Simulation summary

TiRh₂Sn (I4/mmm) / DFT (PBEsol) / DOS within ~0.2 eV of EF: 0.582 states/eV per atom / average electron speed at the Fermi level: 2.476 10⁵ m/s / Voigt–Reuss–Hill shear modulus: 79.83 GPa / polycrystalline Young's modulus (Hill): 212.2 GPa / C11: 269.9 GPa / C12: 173.5 GPa
Ca₅Pt₂ (C2/c), (001) slab, t_film = 3.7 Å / r2SCAN meta-GGA / surface energy: 0.71 J m⁻²
V₉Ir (C2/m), (100) slab, t_film = 12.0 Å / HSE06 hybrid DFT / calculated band gap: 0.00 eV
Ti6RuSi11 (P1), middle pair / DFT (PBEsol) / DOS within ~0.4 eV of EF: 0.483 states/eV per atom / energy change ΔE on forming the pair from isolated defects: -0.595 eV
InAu2Sb (P-6m2) / HSE06 hybrid DFT (remark: doubtful: it includes the strain energy of another functional's geometry) / formation energy per atom: -0.16 eV atom⁻¹
ZrIrPdAl (F4̄3m), (110) slab, t_film = 9.0 Å / r2SCAN meta-GGA / surface energy: 1.58 J m⁻²
ScZrIrAg (F4̄3m) / DFT (PBEsol) (remark: without LO-TO splitting) / highest Γ-point phonon frequency: 230 cm^-1
Au₃Cu₂, (001)-cut slab, thickness ≈ 13 Å, indexed as {111} in the underlying tetragonal cell, Pd substituted for the outermost Au / r2SCAN meta-GGA / DOS within ~0.2 eV of EF: 0.287 states/eV per atom
V₈Pd (I4/mmm) / BEEF-vdW / DOS within ~0.4 eV of EF: 1.204 states/eV per atom
MnFeAl₂ (Fm3̄m), (110) slab, t_film = 6.1 Å / HSE06 hybrid DFT / DOS within ~0.2 eV of EF: 0.319 states/eV per atom / degree of spin polarisation around EF: 3.42 % / largest atomic spin magnetic moment: 3.810 μ_B
InGaSSe (Cm), sheet, 1 layer / HSE06@PBE / calculated smallest direct gap: 3.071 eV
Ga₁₃C₂ (R3̄m) / HSE06 hybrid DFT / V/N: 19.7 Å3/atom
potassium hexachloroniobate(IV) (P3̄m1), (101̄0) slab, t_film = 11.9 Å / HSE06 hybrid DFT / DOS within ~0.2 eV of EF: 0.445 states/eV per atom
β-LaYbS₃ / r2SCAN meta-GGA / Voigt–Reuss–Hill shear modulus: 39.26 GPa / polycrystalline Young's modulus (Hill): 101.3 GPa / νH: 0.290 / polycrystalline longitudinal sound velocity: 4.816 km/s / polycrystalline shear wave velocity: 2.620 km/s / Debye temperature from elastic constants: 302.9 K
NbV₃Cu₈ (C2/m) / BEEF-vdW / V/N: 13.0 Å3/atom
Zr₅Te₆ (P3̄m1), sulfur substitutional on tellurium (site 3 of 3), sublattice concentration 1/18 / r2SCAN+SOC (remark: doubtful: it includes the strain energy of another functional's geometry) / energy of substitution: -0.92 eV
Zr₅In₃ (Fmmm) / PET-OMAD-S (machine-learned potential) (remark: doubtful: it relaxed to a cell whose proportions differ from the given one's by over 8%) / Voigt–Reuss–Hill shear modulus: 33.87 GPa / polycrystalline Young's modulus (Hill): 90.26 GPa / νH: 0.333 / polycrystalline longitudinal sound velocity: 4.185 km/s / polycrystalline shear wave velocity: 2.096 km/s / Debye temperature from elastic constants: 251.5 K
wolframite-type magnesium wolframate (P2/c), copper substitutional on magnesium, sublattice concentration 1/4 / LDA+U / total spin moment ms of the cell: 1 μ_B / largest atomic spin magnetic moment: 0.702 μ_B
Ti3PN (Cmcm) / DFT (PBEsol) / DOS within ~0.2 eV of EF: 0.435 states/eV per atom / Voigt–Reuss–Hill shear modulus: 126.3 GPa / polycrystalline Young's modulus (Hill): 314.7 GPa / νH: 0.245 / polycrystalline longitudinal sound velocity: 8.572 km/s / polycrystalline shear wave velocity: 4.980 km/s
Ti₃Mo₃PtAl (R3) / HSE06 hybrid DFT / DOS within ~0.4 eV of EF: 0.646 states/eV per atom
BaRuSbO₆ (P312), neutral interstitial barium, cell size N_atoms = 27 / MS-B86bl / total spin moment ms of the cell: 7.001 μ_B / largest atomic spin magnetic moment: 1.906 μ_B
HoRu2Si2 (I4/mmm) / DFT (PBEsol) / net magnetization: 0.75 μB/atom
Zr₄RhCo (I422), hafnium substitutional on zirconium, sublattice concentration 1/16 / MS-B86bl (remark: doubtful: it includes the strain energy of another functional's geometry) / energy of substitution: -0.04 eV
Mg2CdZnSe4 (I-42m), (100) surface, 5.9 Å film / HISS / calculated band gap: 1.98 eV
normal spinel magnesium orthostannate / DFT (PBEsol) / incompressibility: 152 GPa
SeO2 (P212121), Sb substituting for Se, 1 in 8 / DFT-LDA / total spin moment ms of the cell: 1 μ_B / largest atomic spin magnetic moment: 0.377 μ_B
V₈Au (I4/mmm), (110) slab, t_film = 18.8 Å / r2SCAN meta-GGA / calculated band gap: 0.00 eV
PbSnSe₂ (R3̄m), (112̄0) slab, t_film = 4.3 Å / DFT (PBEsol) / calculated band gap: 1.28 eV
Y₈CoIn₃ (P6₃mc), neutral interstitial oxygen, cell size N_atoms = 24 / HSE06 hybrid DFT / calculated highest occupied to lowest unoccupied eigenvalue gap: 0.000 eV
Ti₁₂C₃ON₂ (Cmm2) / HSE12s / calculated band gap: 0.00 eV
Sr₄CrMoO₈ (Cmmm) / DFT (PBEsol) (remark: doubtful) / V/N: 13.2 Å3/atom
Ag4Au4Ga2Sb (C2/m) / PBEsol+D3(BJ) (remark: doubtful: it includes the strain energy of another functional's geometry) / ΔH_mix relative to Au₈Ga₂Sb (C2/m) and Ag₈Ga₂Sb (C2/m): -54.00 meV per atom